DFT results

Calculations on a (11-21) slab of hexagonal ThNi2H6 (No. 191) (spin-restricted) with r²SCAN yield a surface energy of 1.05 J/m².

With r²SCAN, we obtain for a (0001) slab of rhombohedral ScSbTe3 (No. 160) (remark: may be polar) a surface energy of 0.12 J/m².